DFT results

Crystal, Space group, Case, Functional, Remark, Result
NiAu4Zn3, P4/mmm, -, r2SCAN, -, volume per atom 15.1 Å³ per atom
Hf4C2AsSe, P-6m2, "(11-20) surface, 8.5 Å film", v2-sregTM, -, density of states within about 0.2 eV of the Fermi energy 0.471 states/eV per atom
AuPd2La5, #140, "neutral palladium antisite on the gold site, periodic cell with 32 atoms", r2SCAN, -, mean radial displacement of the defect's first coordination shell (positive outward) -0.038 Å; largest atomic shift in the host crystal 0.506 Å
Y4N2STeSe, Cm, -, LDA, doubtful: it includes the strain energy of another functional's geometry, ΔH_mix relative to Y4N2STe2 (C2/m) and Y4N2SSe2 (C2/m) 6.308 meV per atom
MnSc2S4, #12, "iron-for-manganese substitution, substitution level 1/4", PBEsol, -, total magnetization of the cell 1 Bohr magnetons; largest local magnetic moment (spin contribution) 4.031 Bohr magnetons
Co4MoNb, #164, "(10-10)-oriented surface, 4.0 Å thick layer", HSEsol, doubtful, work function Φ 3.92 eV
TiBa2OF6, #9, "chlorine-for-fluorine substitution (site 2 of 6), substitution level 1/24", MS1, -, calculated largest energy gap near the Fermi level 4.170 eV; calculated energy gap between occupied and unoccupied states 4.170 eV
Sn2NbHfS8, #6, "2D slab, layer count 1", r2SCAN+D3(BJ), -, mean nearest-neighbour distance 2.518 Å; thickness d from the bottommost to the topmost atom 3.057 Å; unit-cell parameter a 3.578 Å; length of lattice vector b 12.64 Å
Sn2Zn2La3, #71, -, PBEsol, -, E_form -0.63 eV per atom
Al5CrV3, #44, -, r2SCAN, doubtful, net spin moment 0.13 Bohr magnetons per atom
Ni2SrSi2, #139, "(101)-oriented surface, 7.5 Å thick layer", r2SCAN, -, mean nearest-neighbour distance 2.365 Å; slab thickness between the outermost nuclei 6.163 Å; separation of the closest pair of atoms 2.186 Å
Hf2La2O5Se2, #139, -, PBEsol, -, bulk modulus K 120 GPa